r²SCAN predicts that tetragonal Cu2 I4 Zn1 (space group I-42m, No. 121) has a harmonic average of the effective mass of holes over crystal directions of 0.699 m₀.
GGA-PBEsol gives orthorhombic Au1 Br2 Cs2 I1 Rb2 (space group Cmmm, No. 65) (remark: doubtful: two programs disagree under PBEsol) a harmonic average of the effective mass of holes over crystal directions of 1.279 m₀.
r²SCAN predicts that trigonal Cs1 F6 Ge1 Li1 (space group P312, No. 149) (remark: doubtful) has a harmonic average of the effective mass of holes over crystal directions of 3.519 m₀.
MVS predicts that triclinic Al1 Ga1 Hg1 S3 Se1 (space group P1, No. 1) (remark: doubtful) has a harmonic average of the effective mass of holes over crystal directions of 0.592 m₀.
AM05 predicts that monoclinic Pb5 S4 Se1 (space group C2/m, No. 12) (remark: doubtful: the gap is so narrow that the bands may be inverted) has a harmonic average of the effective mass of holes over crystal directions of 0.106 m₀.
GGA-PBEsol gives monoclinic Ag2 Au1 F6 K3 (space group C2/m, No. 12) (remark: doubtful) a harmonic average of the effective mass of holes over crystal directions of 7.136 m₀.
r²SCAN predicts that PBiO5 (space group C2/c) has a harmonic average of the effective mass of holes over crystal directions of 2.315 m₀.
GAM gives rhombohedral Cl6 Mg1 Sr1 Tl2 (space group R-3, No. 148) a harmonic average of the effective mass of holes over crystal directions of 4.988 m₀, an elastic tensor component C11 of 38.25 GPa, an elastic tensor component C12 of 26.55 GPa, an elastic tensor component C13 of 19.04 GPa and an elastic tensor component C33 of 35.51 GPa.
GGA-PBEsol gives orthorhombic Ge1 Hf1 O4 (space group Pmn21, No. 31) a harmonic average of the effective mass of holes over crystal directions of 1.862 m₀.
GGA-PBEsol predicts that cubic In1 Ir1 Mg1 Ti1 (space group F-43m, No. 216) has a harmonic average of the effective mass of holes over crystal directions of 0.717 m₀, a GH of 43.42 GPa, a VRH Young's modulus of 118.6 GPa, an elastic tensor component C11 of 170.2 GPa and an elastic tensor component C12 of 136.7 GPa.
AM05 predicts that Sc2In2YN5 (space group R-3m) has a harmonic average of the effective mass of holes over crystal directions of 0.415 m₀.
r²SCAN predicts that trigonal Ba1 Bi2 O6 (space group P-31m, No. 162) (remark: doubtful) has a harmonic average of the effective mass of holes over crystal directions of 2.362 m₀.
r²SCAN gives cubic Br6 Ge1 Sr1 (space group Fm-3m, No. 225) (remark: doubtful) a harmonic average of the effective mass of holes over crystal directions of 1.655 m₀.
DFT-LDA predicts that Mg4HgZnO6 (space group P-3m1) has a harmonic average of the effective mass of holes over crystal directions of 1.237 m₀.
DFT-LDA predicts that orthorhombic Cs1 I4 K1 Rb2 (space group Cmmm, No. 65) has a harmonic average of the effective mass of holes over crystal directions of 0.848 m₀, a GH of 7.41 GPa, a VRH Young's modulus of 19.57 GPa, a frequency of the highest optical mode at Γ in the computed cell of 130.3 1/cm, a VRH Poisson's ratio of 0.321 and a polycrystalline longitudinal sound velocity of 2.650 km s⁻¹.
r²SCAN predicts that hexagonal Ca1 F6 Li1 Sc1 (space group P-6, No. 174) (remark: doubtful) has a harmonic average of the effective mass of holes over crystal directions of 5.550 m₀.
GGA-PBEsol predicts that MgHgZnS3 (space group Pmm2) has a harmonic average of the effective mass of holes over crystal directions of 0.412 m₀, a GH of 20.99 GPa, a VRH Young's modulus of 56.84 GPa, a VRH Poisson's ratio of 0.354 and a polycrystalline longitudinal sound velocity of 4.392 km s⁻¹.
WC gives cubic F6 Ir1 Na1 Tl2 (space group Fm-3m, No. 225) (remark: doubtful) a harmonic average of the effective mass of holes over crystal directions of 6.742 m₀.
r2SCAN+D3(BJ)-ATM gives triclinic Al4 Br1 Cl1 I2 Se4 (space group P1, No. 1) (remark: doubtful) a harmonic average of the effective mass of holes over crystal directions of 0.731 m₀.
BEEF-vdW predicts that tetragonal Cl4 Cu1 Ga1 (space group I-4, No. 82) (remark: doubtful) has a harmonic average of the effective mass of holes over crystal directions of 6.973 m₀.
GGA-PBEsol gives tetragonal Cu1 I4 In1 (space group I-4, No. 82) a harmonic average of the effective mass of holes over crystal directions of 0.817 m₀, a GH of 6.23 GPa, a VRH Young's modulus of 15.10 GPa, an elastic tensor component C11 of 12.71 GPa and an elastic tensor component C12 of 3.37 GPa.
GGA-PBEsol gives rhombohedral Ba1 Sr1 Te2 (space group R3m, No. 160) a harmonic average of the effective mass of holes over crystal directions of 0.336 m₀, a GH of 17.56 GPa, a VRH Young's modulus of 44.75 GPa, a ΔE relative to P4/mmm of 39.60 meV/atom and a VRH Poisson's ratio of 0.274.
mTASK predicts that orthorhombic Cu1 P1 Pt1 S2 (space group Cmc21, No. 36) has a harmonic average of the effective mass of holes over crystal directions of 0.470 m₀.
r²SCAN gives triclinic Ag1 Ga1 Mg1 S1 Se2 (space group P1, No. 1) a harmonic average of the effective mass of holes over crystal directions of 0.982 m₀, a frequency of the highest optical mode at Γ in the computed cell of 381.7 1/cm and an energy of mixing ΔE_mix (reference states: MgAgGaSe3 and MgAgGaS3, both in space group Cm) of -4.575 meV/atom.